Simulation summary

- PbSnWO6 (P-31c, no. 163): r2SCAN formation energy per atom -1.91 eV/atom